Calculated properties

HSE run on stannite-type copper zinc germanium sulfide finished: calculated band gap = 1.7 eV [measured: band gap 2.25 eV (stannite, 300 K, direct)]
HSE run on SbAsO₄ in P2₁/m, monoclinic finished: calculated band gap = 4.7 eV
r²SCAN run on CsMn₂P₂ in I4/mmm, tetragonal finished: heat of formation = -0.7 eV atom⁻¹
r2SCAN+D4 run on titanium triselenide in P2₁/m, monoclinic finished: volume = 22 A^3/atom